{"compound": "unsupported (001) nanosheet comprising 6 cationic layers of antipolar Pbca-ZrO2", "system": "indexed in a 10.1 × 5.3 × 5.1 Å basis, double-sided replacement of oxygen with NH, 2 per side per 53 Å² cell", "method": "r2SCAN on r2SCAN+rVV10 geometries", "remark": "not checked against measurements; the bare film is only metastable", "energy change from the bare film (per O replaced by NH, taking up NH3 and giving off H2O, negative if favorable) [eV]": 1.157}
{"compound": "unsupported 3-cation-layer Hf0.5Zr0.5O2 (101) slab cleaved from the tetragonal P42/nmc phase", "system": "indexed using lattice parameters 3.6, 3.6 and 5.2 Å, Hf planes alternating with Zr planes, 4 exchange(s) of type O → 2 F per 45 Å² on each of the two surfaces", "method": "LDA on r2SCAN+rVV10 geometries", "remark": "not checked against measurements; the bare film is only metastable; it may have no barrier to the lower form; only metastable", "energy change from the bare film (per O replaced by 2 F, taking up HF and giving off H2O, negative if favorable) [eV]": -1.612}
{"compound": "unsupported 8-cation-layer HfO2 (112) slab cleaved from the tetragonal P42/nmc phase", "system": "indexed with a = 3.6 Å, b = 3.6 Å, c = 5.2 Å, 1 × (3 O → 2 N) per face per 36 Å² cell", "method": "r2SCAN+rVV10", "remark": "not checked against measurements; the bare film is only metastable; it may have no barrier to the lower form; only metastable", "energy change from the bare film (per 3 O replaced by 2 N, taking up NH3 and giving off H2O, negative if favorable) [eV]": 4.335, "change in ionisation energy from the bare film (from the bulk band edge, mean of both faces) [eV]": 0.06}
{"compound": "freestanding AlN thin film with (0001) orientation and 2 cation layers derived from the wurtzite structure (P63mc)", "system": "2×2 surface unit cell (33 Å²) with 3 each of OH⁻ and H⁺ adsorbed on the positive and negative sides, respectively", "method": "r2SCAN on r2SCAN+rVV10 geometries", "remark": "not checked against measurements; it may have no barrier to the lower form; rough, as the bare film leaves this phase; only metastable", "energy change from the bare film (per pair of charges put on the faces, taking up H2O, negative if favorable) [eV]": -1.909}